Calculated properties

Calculations on the product complex of the gas-phase protolysis Pt(MeCp)(CH3)3 + HCl → Pt(CH3)3Cl + MeCpH (singlet; MeCpH: 1-methylcyclopentadiene) with ωB97X-D3(BJ) yield a H-C bond distance (bond that forms during the reaction) of 1.10 Å and a MBO(H–C) for the bond formed during the reaction of 0.91.
Calculations on the reactant complex of the gas-phase reaction Hf(CH3O)3Cp + Si(OH)(CH3)(OSiH3)2 → Hf(OSi(CH3)(OSiH3)2)(CH3O)3 + CpH (singlet; second reactant: a molecular model of a silanol beside a methyl; surface modeled: a low-k organosilicate) with ωB97X-D3(BJ) yield a H-C bond distance (bond that forms during the reaction) of 3.40 Å and a MBO(H–C) for the bond formed during the reaction of 0.00.
With ωB97X-D3(BJ), we obtain for the product-side complex in the gas-phase protolytic ligand exchange Rh(CH2CHCH2)(CO)2 + HCl → RhCl(CO)2 + CH3CHCH2 (spin multiplicity 1) a H-C bond distance (bond that forms during the reaction) of 1.10 Å and a MBO(H–C) for the bond formed during the reaction of 0.96.
With ωB97X-D3(BJ), we obtain for the gas-phase reaction Ru(C2H5)Cp(CO)2 + Si(NH2)4 → Ru(NHSi(NH2)3)(C2H5)(CO)2 + CpH (second reactant: a molecular model of an amino group; surface modeled: silicon nitride) a length of the new hydrogen–carbon bond in the second reaction product of 1.11 Å and a MBO(H–C) for the new bond in the second product of 0.92.
Calculations on the product complex of the gas-phase protolysis Rh(EtCp)(CO)2 + HI → RhI(CO)2 + EtCpH (singlet; EtCpH: 1-ethylcyclopentadiene) with ωB97X-D3(BJ) yield a H-C bond distance (bond that forms during the reaction) of 1.10 Å and a MBO(H–C) for the bond formed during the reaction of 0.92.
With ωB97X-D3(BJ), we obtain for the transition state of the gas-phase protolysis Ni(CH2CHCH2)Cp + CH3OH → Ni(CH3O)Cp + CH3CHCH2 (triplet pathway) a forming H–C bond length of 1.42 Å and a MBO(H···C) for the bond being formed of 0.52.
Calculations on the transition state of the gas-phase protolysis SiCl(CH3)3 + N2H4 → SiCl(CH3)2(NHNH2) + CH4 (singlet path) with ωB97X-D3(BJ) yield a forming H–C bond length of 1.30 Å and a MBO(H···C) for the bond being formed of 0.48.
With ωB97X-D3(BJ), we obtain for the pre-reactive complex for Al(CH3)3 + SiF(OH)(OSiH3)2 → Al(OSiF(OSiH3)2)(CH3)2 + CH4 (gas phase) (singlet; second reactant: a molecular model of a silanol beside a fluoride; surface modeled: silica) a H-C bond distance (bond that forms during the reaction) of 2.78 Å and a MBO(H–C) for the bond formed during the reaction of 0.00.
With ωB97X-D3(BJ), we obtain for the reactant complex of the gas-phase protolysis Ir(MeCp)(cod) + HI → Ir(cod)I + MeCpH (singlet; MeCpH: 1-methylcyclopentadiene, cod: 1,5-cyclooctadiene) a H-C bond distance (bond that forms during the reaction) of 2.72 Å and a MBO(H–C) for the bond formed during the reaction of 0.00.
Calculations on the transition state of the gas-phase silylation Ni(CH2CHCH2)Cp + SiH4 → Ni(CH2CHCH2)(SiH3) + CpH (singlet path) with ωB97X-D3(BJ) yield a forming H–C bond length of 1.50 Å and a MBO(H···C) for the bond being formed of 0.40.
Calculations on the gas-phase protolysis Pt(MeCp)(CH3)3 + CH3OH → Pt(CH3O)(CH3)3 + MeCpH (MeCpH: 1-methylcyclopentadiene) with ωB97X-D3(BJ) yield a length of the new hydrogen–carbon bond in the second reaction product of 1.11 Å and a MBO(H–C) for the new bond in the second product of 0.92.
With ωB97X-D3(BJ), we obtain for the gas-phase reaction Ru(EtCp)(dmpd) + Si(OH)4 → Ru(OSi(OH)3)(EtCp) + Hdmpd (second reactant: a molecular model of a silanol, in a model with no Si-H; surface modeled: silica; Hdmpd: 2,4-dimethyl-1,3-pentadiene, dmpd: 2,4-dimethylpentadienyl) a length of the new hydrogen–carbon bond in the second reaction product of 1.10 Å and a MBO(H–C) for the new bond in the second product of 0.96.
Calculations on the transition state of the gas-phase reaction HfCp2Cl2 + HOSiH2OSiH2OH → Hf(OSiH2OSiH2OH)CpCl2 + CpH (singlet path; second reactant: a molecular model of a pair of neighbouring silanols; surface modeled: silica) with ωB97X-D3(BJ) yield a forming H–C bond length of 1.37 Å and a MBO(H···C) for the bond being formed of 0.50.
With ωB97X-D3(BJ), we obtain for the product complex of the gas-phase protolysis NiCp2 + HCl → NiCpCl + CpH (2S+1 = 3) a H-C bond distance (bond that forms during the reaction) of 1.10 Å and a MBO(H–C) for the bond formed during the reaction of 0.91.
With ωB97X-D3(BJ), we obtain for the transition state of the gas-phase protolysis Rh(CH2CHCHCH2)Cp + N2H4 → Rh(CH2CHCHCH2)(NH2NH) + CpH (singlet path) a forming H–C bond length of 1.35 Å and a MBO(H···C) for the bond being formed of 0.57.
With ωB97X-D3(BJ), we obtain for the transition state for the gas-phase silylation reaction Zn(CH3)2 + SiH4 → Zn(SiH3)(CH3) + CH4 (reaction path with spin multiplicity 1) a forming H–C bond length of 1.59 Å and a MBO(H···C) for the bond being formed of 0.26.
With ωB97X-D3(BJ), we obtain for the product-side complex in the gas-phase protolytic ligand exchange Rh(CH2CHCH2)3 + H2O2 → Rh(CH2CHCH2)2(OOH) + CH3CHCH2 (spin multiplicity 1) a H-C bond distance (bond that forms during the reaction) of 1.10 Å and a MBO(H–C) for the bond formed during the reaction of 0.94.
Calculations on the reactant complex of the gas-phase reaction Ru(EtCp)(dmpd) + C6H5OH → Ru(OC6H5)(EtCp) + Hdmpd (singlet; second reactant: a molecular model of a phenolic hydroxyl; surface modeled: an oxidised carbon mask, or a resist; Hdmpd: 2,4-dimethyl-1,3-pentadiene, dmpd: 2,4-dimethylpentadienyl) with ωB97X-D3(BJ) yield a H-C bond distance (bond that forms during the reaction) of 2.41 Å and a MBO(H–C) for the bond formed during the reaction of 0.03.
Calculations on the gas-phase reaction Hf(MeCp)2(CH3)2 + HOSiH2OSiH2OH → Hf(OSiH2OSiH2OH)(MeCp)(CH3)2 + MeCpH (second reactant: a molecular model of a pair of neighbouring silanols; surface modeled: silica; MeCpH: 1-methylcyclopentadiene) with ωB97X-D3(BJ) yield a length of the new hydrogen–carbon bond in the second reaction product of 1.11 Å and a MBO(H–C) for the new bond in the second product of 0.92.
With ωB97X-D3(BJ), we obtain for the transition state of the gas-phase protolysis In(CH3)3 + CH3OH → In(CH3O)(CH3)2 + CH4 (singlet path) a forming H–C bond length of 1.44 Å and a MBO(H···C) for the bond being formed of 0.47.
Calculations on the gas-phase reaction HCl + Si(CH3)(OSiH3)3 → CH4 + SiCl(OSiH3)3 (second reactant: a molecular model of a methyl; surface modeled: a low-k organosilicate) with ωB97X-D3(BJ) yield a H-C distance (new bond, first product) of 1.10 Å, a Mayer bond order between the newly bonded H and C atoms in the first product of 1.00, a length of the new silicon–chlorine bond in the second reaction product of 2.06 Å, a MBO(Si–Cl) for the new bond in the second product of 1.12 and a Si Hirshfeld charge (reaction site, product 2) of 0.57 e.
Calculations on the reactant complex of the gas-phase protolysis MoH2Cp2 + HI → MoH2CpI + CpH (singlet) with ωB97X-D3(BJ) yield a H-C bond distance (bond that forms during the reaction) of 2.74 Å and a MBO(H–C) for the bond formed during the reaction of 0.00.
With ωB97X-D3(BJ), we obtain for the product complex of the gas-phase silylation Ru(CH3)Cp(CO)2 + SiH4 → Ru(SiH3)(CH3)(CO)2 + CpH (spin multiplicity 1) a H-C bond distance (bond that forms during the reaction) of 1.10 Å and a MBO(H–C) for the bond formed during the reaction of 0.95.
With ωB97X-D3(BJ), we obtain for the transition state of the gas-phase silylation Rh(EtCp)(CO)2 + SiH4 → Rh(SiH3)(CO)2 + EtCpH (singlet path; EtCpH: 1-ethylcyclopentadiene) a forming H–C bond length of 1.61 Å and a MBO(H···C) for the bond being formed of 0.35.